* Ti$_{3}$Ir$_{2}$Sn$_{3}$ in P$\bar{6}$2m: r2SCAN total DOS at the Fermi energy calculated with SOC 0.58 per eV per atom
* NiRh6Pt5 in Immm: r2SCAN total DOS at the Fermi energy calculated with SOC 1.34 per eV per atom, cohesive energy per atom with spin-orbit coupling (SOC) 5.18 eV/atom
* Rh$_{2}$SnAs in Pmn2$_{1}$: r2SCAN total DOS at the Fermi energy calculated with SOC 0.19 per eV per atom
* Al2Cu2NbTa in No. 38: r2SCAN total DOS at the Fermi energy calculated with SOC 0.45 per eV per atom, cohesive energy per atom with spin-orbit coupling (SOC) 5.12 eV/atom